Task: estimate the LAK on r2SCAN geometries result for a Ga atom (bonded to 4 O; 2.99 Å from the defect) at an O vacancy holding two H (charge 0; as two H on metals; the missing O was bonded to 2 In and 1 Ga; nearest metals Ga at 1.9 Å, In at 2.0 Å, In at 2.5 Å, Zn at 3.1 Å and Ga at 3.4 Å) in amorphous InGaZnO4 generated with a cooling rate of 3 K/ps (remark: such values missed their lab check; a learned potential made the glass).
Answer: C_Q(⁷¹Ga) 12.6 MHz

Task: estimate the a collision-limit estimate on ωB97M(2)//PBE0-D3(BJ) result for the gas-phase reaction Li(NEtMe) → Li + NEtMe (remark: not checked against measurements).
Answer: log10 of an upper bound on the high-pressure rate constant in s⁻¹ at 200 °C -10.1, log10 of an upper bound on the high-pressure rate constant in s⁻¹ at 300 °C -5.5 and log10 of an upper bound on the high-pressure rate constant in s⁻¹ at 400 °C -2.2

Task: estimate the r2SCAN+rVV10 result for a parallel bilayer of MoS2 in AbA BcB stacking (at +2% biaxial strain, sites lettered from the bottom, anions in capitals) (remark: not checked against measurements).
Answer: interlayer charge transfer (electrons moved from the lower to the upper layer) 1.93 ×10¹² cm⁻²

Task: estimate the harmonic transition-state theory on optB88-vdW//rev-vdW-DF2 result for dissociation of adsorbed CH3N into CH3* and N* on Si-terminated Mo5Si3(110) (remark: the same calculation in rev-vdW-DF2 missed its lab check on barriers).
Answer: log10 k_f(200 °C) in s⁻¹ -9.4, log10 k_f(300 °C) in s⁻¹ -5.4, log10 k_f(400 °C) in s⁻¹ -2.5 and log10 of the reverse rate coefficient in s⁻¹ per surface site at 300 °C, for unit coverages of the reacting species -4.5

Task: estimate the r2SCAN+rVV10 result for anatase TiO2 with 1 Bi for Ti and 1 interstitial H in 8 formula units (lowest arrangement found, stress-free, space group P1) (remark: not checked against measurements).
Answer: Bi-site ECoN 5.7, maximum bismuth offset with respect to its site in the ideal structure 0.09 Å, maximum oxygen offset with respect to its site in the ideal structure 0.89 Å, average length of the bonds to hydrogen 0.976 Å, minimum H bond distance d_min 0.976 Å and H-site ECoN 1

Q: What does DFT-PBEsol give for antisite mixing between the sublattices of VSi2 (vanadium disilicide) [No. 180] (S_LRO = 0.76, versus 1 for the ordered crystal and 0 for random site occupancy)?
A: The d_min(V–V) is 2.42 Å, the d_min(V–Si) is 2.35 Å and the d_min(Si–Si) is 2.37 Å.

Task: estimate the transition-state theory on r2SCAN+rVV10 result for the reaction In (second layer) + Si (top layer) → In (top layer) + Si (second layer) (direct exchange between the top two layers; the two bonded atoms swap places directly, with no adatom or vacancy to help) on clean silicon (001) 2×1 surface under an equibiaxial in-plane strain of −1.5% (in-plane supercell area 2.29 nm²) (remark: not checked against measurements; the surface rearranged as it relaxed).
Answer: log10 of the rate constant in s⁻¹ at 400 °C 6.9, log10 of the rate constant in s⁻¹ at 600 °C 8.4, log10 of the rate constant in s⁻¹ at 800 °C 9.3 and log10 of the rate constant in s⁻¹ at 1000 °C 10.0

Q: What does harmonic transition-state theory on r2SCAN+rVV10//rev-vdW-DF2 give for dissociation of adsorbed CH3OH into CH2OH* and H* on Si-terminated NiSi2(111) (remark: the same calculation in rev-vdW-DF2 missed its lab check on barriers)?
A: The log10 k_f(200 °C) in s⁻¹ is -4.5, the log10 k_f(300 °C) in s⁻¹ is -1.5, the log10 k_f(400 °C) in s⁻¹ is 0.6, the log10 of the reverse rate coefficient in s⁻¹ per surface site at 300 °C, for unit coverages of the reacting species is -4.4 and the common logarithm of the reaction probability per molecule striking the surface from the gas at 300 °C is -12.8.